Computed values

When missing O atom with H added, near the boundary of amorphous Al<sub>2</sub>O<sub>3</sub> on amorphous InGa<sub>3</sub>Zn<sub>2</sub>O<sub>8</sub> (4.9 Å into the amorphous InGa3Zn2O8 from interface 1) is calculated with HSE06 (remark: one site in one model; shallow levels aren't counted; the passivant doesn't stay bonded at the defect; includes a wider rearrangement of the stack; its depth differs with its charge), the stable charge state at the VBM of amorphous InGa<sub>3</sub>Zn<sub>2</sub>O<sub>8</sub> is 3 e and the thermodynamically stable charge state for E<sub>F</sub> at the a-InGa<sub>3</sub>Zn<sub>2</sub>O<sub>8</sub> CBM is 1 e.
We ran HISS on oxygen vacancy with 2 incorporated fluorine atoms near the interface of amorphous HfO<sub>2</sub> on amorphous InGa<sub>3</sub>Zn<sub>2</sub>O<sub>8</sub> (0.1 Å into the amorphous HfO2 from interface 2) (remark: one site in one model; shallow levels aren't counted; includes a wider rearrangement of the stack) and found that its stable charge state at the VBM of amorphous InGa<sub>3</sub>Zn<sub>2</sub>O<sub>8</sub> is 2 e and its thermodynamically stable charge state for E<sub>F</sub> at the a-InGa<sub>3</sub>Zn<sub>2</sub>O<sub>8</sub> CBM is 0.00 e.